## La2PtZnN (P4/mmm)
HSE06 hybrid DFT results
bulk modulus: 97 GPa

## W2V3 (Fmmm)
DFT (PBEsol) results
bulk modulus: 243 GPa

## Ti3LiAl2 (Cmmm)
PET-OMAD-S (machine-learned potential) results
bulk modulus: 84 GPa

## HfTiN2O (I4mm)
DFT (PBEsol) results
bulk modulus: 170 GPa

## ordered Mg0.5Cd0.5Be2Te3 (P3m1)
DFT (PBEsol) results
bulk modulus: 50 GPa

## CaCu2GaSi (I4mm)
HSE06 hybrid DFT results
bulk modulus: 79 GPa

## ZrMoN (P4/nmm)
DFT (PBEsol) results
bulk modulus: 263 GPa

## CaSc2Pt3 (P4/mmm)
SOGGA results
bulk modulus: 114 GPa